When ordered In0.4Ga0.2Al0.4P [R3m, No. 160] is calculated with PET-MAD-S 1.6+D3(BJ) (machine-learned potential) (remark: without LO-TO splitting), the highest-frequency Γ mode without LO–TO splitting is 462 cm⁻¹.
When ordered Hf0.5Zr0.5GeO4 [I-4, No. 82] is calculated with MACE-MPA-0 (machine-learned potential) (remark: without LO-TO splitting), the highest-frequency Γ mode without LO–TO splitting is 729 cm⁻¹.
We ran MACE-MPA-0 (machine-learned potential) on VAgS3 [R3c, No. 161] (remark: without LO-TO splitting) and found that its highest-frequency Γ mode without LO–TO splitting is 328 cm⁻¹.
When Al2YSi2 [P-3m1, No. 164] (at 8 GPa) is calculated with r2SCAN meta-GGA (remark: without LO-TO splitting), the highest-frequency Γ mode without LO–TO splitting is 427 cm⁻¹.
We ran GFN1-xTB (tight binding) on InGa2N3 [I-4m2] (+1% biaxial strain in the (001) plane) (remark: without LO-TO splitting) and found that its highest-frequency Γ mode without LO–TO splitting is 465 cm⁻¹.
When ordered In0.5Ga0.5Se [R3m, No. 160] is calculated with PBE+D3(BJ) (remark: without LO-TO splitting), the highest-frequency Γ mode without LO–TO splitting is 263 cm⁻¹.
When Bi5Sb3 [R3m, No. 160] is calculated with PET-OMAD-S (machine-learned potential) (remark: without LO-TO splitting), the highest-frequency Γ mode without LO–TO splitting is 116 cm⁻¹.
When ordered HgS0.5Se0.5 [P3m1, No. 156] (+1.2% biaxial strain in the (0001) plane) is calculated with MACE-MPA-0 (machine-learned potential) (remark: without LO-TO splitting), the highest-frequency Γ mode without LO–TO splitting is 216 cm⁻¹.
When NaLiTa2S6 [R32] is calculated with SevenNet-l3i5+D3(BJ) (machine-learned potential) (remark: without LO-TO splitting), the highest-frequency Γ mode without LO–TO splitting is 480 cm⁻¹.
We ran DFT (PBEsol) on NbZrSn2O6 [R3m, No. 160] (remark: without LO-TO splitting) and found that its highest-frequency Γ mode without LO–TO splitting is 729 cm⁻¹.
We ran DFT (PBE) on Sn2CuAgNi4 [P4/mmm, No. 123] (remark: without LO-TO splitting) and found that its highest-frequency Γ mode without LO–TO splitting is 229 cm⁻¹.
When TlLuSe2 [R-3m, No. 166] (on the lattice of ScTlSe2) is calculated with DFT (PBEsol) (remark: without LO-TO splitting), the highest-frequency Γ mode without LO–TO splitting is 178 cm⁻¹.
We ran MACE-MPA-0+D3(BJ) (machine-learned potential) on Sc2InGaO6 [P-3m1] (remark: without LO-TO splitting) and found that its highest-frequency Γ mode without LO–TO splitting is 610 cm⁻¹.
We ran DFT (PBEsol) on Zn2ScAl3O8 [R-3m] (remark: without LO-TO splitting) and found that its highest-frequency Γ mode without LO–TO splitting is 710 cm⁻¹.
We ran revPBE on Cu3CdO4 [Pm-3m, No. 221] (remark: without LO-TO splitting) and found that its highest-frequency Γ mode without LO–TO splitting is 553 cm⁻¹.
We ran DFT (PBEsol) on Mo3C2Si [P63/mmc] (remark: without LO-TO splitting) and found that its highest-frequency Γ mode without LO–TO splitting is 627 cm⁻¹.